DFT results

GGA-PBEsol run on orthorhombic Al10Co3NiTi2 [Amm2], uniaxially strained by -1.6% along [010] finished: theoretical band gap = 0.00 eV
HSE run on CdO [Fm-3m], +2% biaxial strain in the (110) plane, other dimensions held (remark: doubtful) finished: theoretical band gap = 0.76 eV; vs experiment: unstrained CdO (rock-salt, Fm-3m): band gap 0.8 eV (298 K, indirect)
HLE17 run on orthorhombic BiC2Cl4N3 [Cmcm] finished: theoretical band gap = 0.00 eV
LAK run on tetragonal Ca3O6Sc2 [I4/mmm] finished: theoretical band gap = 3.44 eV
WC run on monoclinic BiS3ScSe2Sn2 [Cm], (001) biaxial strain, ε_∥ = +3.6%, ε_⊥ = 0 finished: theoretical band gap = 0.63 eV
mBJ run on cubic CaGeTe2 [Fd-3m] finished: theoretical band gap = 2.10 eV
optB86b-vdW run on monoclinic C10H10O2S2 [C2/c] finished: theoretical band gap = 3.56 eV
GGA-PBEsol run on orthorhombic AuLaSiZn2 [Imm2] finished: theoretical band gap = 0.00 eV
GW (G0W0@r2SCAN) run on BeCd6Te7 [R3] finished: theoretical band gap = 1.96 eV
GGA-PBEsol run on tetragonal Ba2Se4Tc [I4/mmm], (100) biaxial strain, ε_∥ = +2.4%, ε_⊥ = 0 finished: theoretical band gap = 0.00 eV
r²SCAN run on tetragonal Ir3MoZr4 [I4/mmm] finished: theoretical band gap = 0.00 eV
HSE run on MoSnPtTe6 [Cm] finished: theoretical band gap = 0.00 eV